Computed values

* cubic Zr4Ru7Si6 [Im-3m], Hf(Zr) defect, site fraction 1/8: OFR2 density of electronic states g(E) within roughly 0.4 eV on either side of the Fermi level 0.641 states/eV per atom
* tetragonal ZrNi2Si2 [I4/mmm], Cr(Zr) defect, site fraction 1/5: HSE03 density of electronic states g(E) within roughly 0.4 eV on either side of the Fermi level 0.409 states/eV per atom, electron spin polarization in an energy window around E_F 4.20 %, total spin magnetic moment of the cell 2.764 μB, highest spin moment of any atom 3.895 μB
* cubic Nb6TeS [Pm-3]: AM05 density of electronic states g(E) within roughly 0.4 eV on either side of the Fermi level 0.556 states/eV per atom
* Ba2Mg4Sn3Bi [P-4m2], neutral Sn vacancy (5-fold site), 30-atom cell: DFT-r2SCAN (remark: doubtful) density of electronic states g(E) within roughly 0.4 eV on either side of the Fermi level 0.276 states/eV per atom